1. MgZn2Se3 in Cc: DD-RSH-CAM with spin-orbit coupling computed band gap 3.39 eV
2. ZnAl2 in P-3m1: phonons alone in r2SCAN, at 300 K mean free path of electrons at 300 K in r2SCAN, with any correction for spin-orbit coupling 17.4 nm, phonon-limited resistivity at 300 K 3.73 μΩ cm
3. B1 scandium mononitride: Boltzmann equation in r2SCAN share of the lattice thermal conductivity that is tunnelling between modes at 300 K by the Boltzmann equation in r2SCAN 0.46 %, ratio of the best direction's lattice thermal conductivity to the worst's at 300 K by the Boltzmann equation in r2SCAN 1.00, lattice thermal conductivity in its worst direction at 300 K by the Boltzmann equation in r2SCAN 39.35 W/(m K), mean width of the phonons, as a share of their frequency, at 300 K by the Boltzmann equation in r2SCAN 1.26 %, mean lattice thermal conductivity at 300 K by the Boltzmann equation in r2SCAN 39.35 W/(m K); vs experimental value: thermal conductivity = 27.9 W/(m K) (cubic)
4. Dy4MgS7 in C2/m: r2SCAN+rVV10 volume 22.0 Å³/atom
5. InAl2P3 in Cc: AMSET without the carriers' screening of phonons (r2SCAN's bands fitted to HSE06's, with spin-orbit coupling) mobility of electrons at 900 K by AMSET 49 cm²/(V s), peak power factor with electrons at 900 K by AMSET 29.8 μW/(cm K²), Seebeck coefficient with 10¹⁹ electrons per cm³ at 900 K by AMSET -410 μV/K, peak figure of merit with electrons at 900 K for an assumed lattice 1.32, mobility of electrons at 900 K by AMSET along the second-best axis 53 cm²/(V s), rate at which polar phonons scatter electrons in the pure crystal at 900 K 80.0 per ps
6. CuCrO2 in R-3m: r2SCAN+U free path beyond which half of the heat is carried at 300 K by the Boltzmann equation in r2SCAN+U 108.3 nm, share of the heat-carrying phonons' scattering that is by four-phonon collisions at 300 K by the Boltzmann equation in r2SCAN+U 17.4 %
7. LiMgAlMo3O12 in R-3, (2-1-16) face: r²SCAN surface energy 0.47 J/m2
8. MgAlCrO4 in Imma: r²SCAN free path beyond which half of the heat is carried at 300 K by the Boltzmann equation in r2SCAN 133.2 nm, share of the heat-carrying phonons' scattering that is by four-phonon collisions at 300 K by the Boltzmann equation in r2SCAN 2.1 %